DFT results

rVV10 predicts that a 2D slab of ZrTi2Sn2S10 (space group #12) (2-layer) has an electron effective mass of 0.53 m_e.